Calculated properties

HSE predicts that PdPt2Co (P4/mmm, #123) has a net magnetic moment of 0.79 μB per atom.
r²SCAN gives a (0001)-oriented Mo2Ti3 surface (R-3m, #166) (9.1 Å film) a surface energy of 2.46 J/m².
HSE gives a (111)-oriented PdFr2Br6 surface (Fm-3m, #225) (12.4 Å film) a calculated smallest direct gap of 2.067 eV.
GGA-PBEsol predicts that VTl2F6 (Fm-3m, #225) has a formation energy of -2.36 eV per atom.
r²SCAN gives Pt_Si in CrB-type ZrSi (1 in 12) a density of states within about 0.4 eV of the Fermi level of 0.418 states/eV per atom.
HSE gives a (010)-oriented MnInF3 surface (Ama2, #40) (13.5 Å film) (remark: not the ground state) a net magnetic moment of 1.00 μB per atom.
optB86b-vdW predicts that a (110)-oriented MoWSi2 surface (P4mm, #99) (6.7 Å film) (remark: doubtful) has a density of states within about 0.2 eV of the Fermi level of 0.591 states/eV per atom.
GGA-PBEsol predicts that Al_Zn in ZnNiPd2 (P4/mmm, #123) (1 in 8) has a substitution energy of -1.17 eV.
HSE gives the (11-20) surface of NbPtCu (P-6m2) (6.5 Å film) a work function of 4.73 eV.
r²SCAN gives Fe substituting for Pd in Ta2PdS6 (C2/m) (1 in 5) a density of states within about 0.4 eV of the Fermi level of 0.125 states/eV per atom, a spin polarisation near the Fermi level of -17.81 %, a net spin moment of the cell of 2.077 μB and a largest spin moment on one atom of 2.269 μB.
r2SCAN+SOC gives Cu_Ti in TiZrTe4 (P2/m, #10) (1 in 4) a density of states within about 0.4 eV of the Fermi level of 0.429 states/eV per atom.
WC gives Li_i^{0} in CuAgAsO4 (I-4, #82) (28-atom cell, from the pure elements) (remark: doubtful: it includes the strain energy of another functional's geometry) a formation energy of -3.04 eV.
GGA-PBEsol predicts that SnCu2P2 (P-3m1, #164) has a lowest optical phonon at the zone centre (negative if imaginary) of 85.05 cm⁻¹.
PET-OMat-S (machine-learned potential) predicts that InHfSc2 (P4/mmm, #123) has a bulk modulus of 71 GPa.
N12 gives a (100)-oriented WZn2MgN4 surface (I-42m, #121) (11.7 Å film) a calculated band gap of 0.33 eV.
PBEsol+SOC predicts that SnNi2Ce2 (Immm, #71) has a calculated band gap of 0.00 eV.
r2SCAN+D3(BJ)-ATM gives Ge_Cd in stannite CdCu2SiTe4 (1 in 4) a substitution energy of 1.78 eV.
HSE predicts that a (0001)-oriented Al4Rh3 surface (R-3m, #166) (20.2 Å film) has a calculated band gap of 0.00 eV.
HSE gives the (110) surface of V4MoPt5 (P4/mmm) (7.6 Å film) a work function of 4.83 eV.
GGA-PBEsol gives Ti substituting for V in MgV2O6 (C2/m) (1 in 12) a net spin moment of the cell of 1 μB and a largest spin moment on one atom of 0.395 μB.
HSE gives a sheet of LaTe2S (remark: doubtful) a work function of 4.90 eV.
PET-OMat-S (machine-learned potential) predicts that Y6Ni6Al2Ga (Immm) has a volume of 18.8 Å³ per atom.
r2SCAN+D3(BJ)-ATM gives the (101) surface of AcOBr (P4/nmm) (11.1 Å film) a calculated smallest direct gap of 3.599 eV.
GGA-PBEsol predicts that Hg2Cd3Se2S3 (Imm2, #44) has a volume of 26.4 Å³ per atom.